[GGA-PBEsol] orthorhombic Co₂W₂BAs in Pmn2₁, (100) surface plane, film 6.8 angstroms in thickness: work function = 4.80 eV